Computed values

zinc iron sulfide Zn2Fe2S5 [P1]; r²SCAN; magnetization M: 0.00 Bohr magnetons per atom
Zr-Rh compound ZrRh [Pnma]; r²SCAN; crystal density: 8.91 g/cm3; cohesive energy per atom: 6.44 eV per atom; Fermi-level density of states: 0.41 per eV per atom